First-principles data

compound	symmetry	system	theory	result
SrPb₄Se₄S	Immm	-	GAM	volume 31.7 Å³/atom
Si₄C₃Ge	I4̄2m	+0.8% strain applied along the [001] axis	DFT (LDA)	volume 12.4 Å³/atom
SrMnF₆	R3̄m	-	hybrid DFT (HSE06)	computed band gap 5.37 eV
Al₇GaC₂O₈	Cm	-	DFT (PBEsol)	bulk modulus 126 GPa
Ca₄N₂HBr	R3̄m	-	DFT (r2SCAN)	static dielectric constant 14.1
Be₃Cd₅S₈	R3m	-	MS-B86bl	electron effective mass 0.23 m_e
AgBS₂	C2/c	-	DFT (LDA)	electron effective mass 0.56 m_e
WRh₅	P6̄2m	-	DFT (PBEsol)	lowest optical phonon at the zone centre (negative if imaginary) 144.4 cm⁻¹; resistivity from phonons at 300 K (in the basal plane) 18.50 μΩ cm; resistivity from phonons at 300 K (along c) 11.67 μΩ cm; electron-phonon coupling constant λ 0.345; electrons' mean free path at 300 K 5.947 nm